Simulation summary

crystal	space group	system	theory	remark	result
AgPdCaSi$_{2}$	-	slab model of the (100) surface, ~10 Å thick, outermost Ag replaced by Cd	r2SCAN meta-GGA	-	density of states N(E) averaged over approximately E$_{F}$ ± 0.2 eV 0.413 states/eV per atom
LuSbI$_{6}$	C2	isolated sheet, 2 ML	optB88-vdW	-	CBM depth below vacuum 3.7 eV
VNb$_{2}$ZrN$_{4}$	Imm2	-	MACE-MPA-0 (machine-learned potential)	-	bulk modulus K 266 GPa
Al$_{2}$NP	R3m	(11$\bar{2}$0) face, film 6.9 angstroms in thickness	LAK	-	calculated energy gap 2.0 eV
WTi	Pmmn	neutral point defect V$_\text{Ti}$ (next to 6 Ti and 8 W), 32-atom supercell, Ti-rich conditions	GGA-PBEsol	-	energy of formation 2.3 eV
InHgTlBr$_{3}$Cl$_{3}$	P1	-	GGA-PBEsol	-	formation energy -0.9 eV per atom
AuPdCa$_{2}$	-	slab model of the (010) surface, roughly 9 angstroms thick, using the ordered phase's crystallographic axes, outermost gold atoms replaced by zinc	GGA-PBEsol	-	work function 3.2 eV
HgTi	-	slab model of the (101) surface, ~14 Å thick, outermost Hg replaced by Ag	HSE06 hybrid DFT	doubtful	work function 4.0 eV
Ba2Cu2S5Th(010) surface	C2/m, No. 12	thickness t = 4.1 Å	PET-MAD-S 1.6 (machine-learned potential)	-	surface formation energy 0.7 J m-2
InZn$_{2}$NaS$_{4}$	Cm	-	GGA-PBEsol	-	density 3.716 g/cm³; nearest-neighbor distance averaged over all atoms 2.370 angstrom; lattice parameter a 14.63 angstrom; cell length b 3.931 angstrom; lattice parameter c 6.801 angstrom; interaxial angle β in the conventional cell 114.9 °
copper palladium nitride	Pm$\bar{3}$m	point defect C$_\text{N}$, site fraction 1/8	r2SCAN+rVV10	-	ΔE$_{sub}$ 0.7 eV
Ru$_{3}$TiSc$_{2}$Si$_{3}$	Cm	point defect Sb$_\text{Si}$ (next to 3 Ru, 4 Sc and 2 Ti), site fraction 1/9	HSE06 hybrid DFT	-	density of states N(E) averaged over approximately E$_{F}$ ± 0.4 eV 0.277 states/eV per atom
Sc2Cu2Bi	P4/mbm	-	HSE06 hybrid DFT	-	density of states N(E) averaged over approximately E$_{F}$ ± 0.4 eV 0.351 states/eV per atom
AlPt$_{5}$Mg$_{4}$	P4/mmm	(101) face, film 8.6 angstroms in thickness	HSE06 hybrid DFT	-	density of states N(E) averaged over approximately E$_{F}$ ± 0.2 eV 0.240 states/eV per atom
Zn$_{2}$Pt$_{7}$Ca$_{3}$	C2/m	neutral point defect V$_\text{Pt}$ (7-fold site), 36 atoms/cell	r2SCAN meta-GGA	-	average outward breathing displacement of the defect's nearest neighbours -0.017 angstrom; max. displacement of host atoms 0.095 angstrom
barium titanium selenide	P3m1	(11$\bar{2}$0) face, film 9.0 angstroms in thickness	GGA-PBEsol	-	nearest-neighbor distance averaged over all atoms 2.568 angstrom; slab thickness between the outermost nuclei 8.355 angstrom; minimum interatomic distance 2.339 angstrom
In$_{9}$Ag$_{2}$Sr$_{3}$	C2/m	neutral point defect In$_\text{Sr}$ (17-fold site), 28-site supercell, all Δμ = 0 relative to the elemental phases	DFT-LDA	doubtful: it includes the strain energy of another functional's geometry	energy of formation 2.4 eV
VCsAs$_{2}$S$_{7}$	C2	-	GGA-PBEsol	-	calculated energy gap 0.0 eV
scandium monoxide	R$\bar{3}$m	-	GGA-PBEsol	-	calculated largest eigenvalue gap in the neighborhood of the Fermi level 0.393 eV
Ti6Ru7Al16	Fm-3m	-	rev-vdW-DF2	-	density of states N(E) averaged over approximately E$_{F}$ ± 0.4 eV 0.757 states/eV per atom
Ni$_{3}$CuCo$_{4}$P$_{4}$	I$\bar{4}$2m	-	GGA-PBEsol	-	density of states N(E) averaged over approximately E$_{F}$ ± 0.4 eV 0.423 states/eV per atom; energy of mixing ΔE$_{mix}$ (reference states: CoNiP and CoCuP, both in space group P4/nmm) -0.414 meV/atom
InPdCa	P31m	-	r2SCAN meta-GGA	-	density of states N(E) averaged over approximately E$_{F}$ ± 0.4 eV 0.470 states/eV per atom
RhMn$_{3}$	Pm$\bar{3}$m	(111) face, film 6.2 angstroms in thickness	GGA-PBEsol	doubtful	nearest-neighbor distance averaged over all atoms 2.481 angstrom; slab thickness between the outermost nuclei 4.106 angstrom; minimum interatomic distance 2.464 angstrom
GeSi3	P3m1	Al substituting for Si (site 3 of 6), 1 in 24	HSE06 hybrid DFT	-	calculated HOMO-LUMO gap 0.000 eV